{"compound": "Ta₆NbC₇", "space_group": "Immm", "system": "(001) in-plane biaxial strain of +0.5%", "method": "r2SCAN", "lattice parameter a [angstrom]": 3.170, "cell parameter along the b axis [angstrom]": 4.492, "c [angstrom]": 22.04, "theoretical density [g/cm³]": 13.37, "average nearest-neighbor distance [angstrom]": 2.229, "distance from carbon to the closest atom in its first coordination shell [angstrom]": 2.220}
{"compound": "HfWSe₅", "space_group": "I4mm", "method": "AM05", "DOS within ~0.2 eV of EF [states/eV per atom]": 0.549}
{"compound": "Ag4SrCS", "space_group": "P-6m2", "method": "PBE+D3(BJ)", "DOS within ~0.2 eV of EF [states/eV per atom]": 0.210}
{"compound": "Sr₂TiSnO₆", "space_group": "P4/mcc", "method": "revPBE", "calculated E_gap [eV]": 2.78}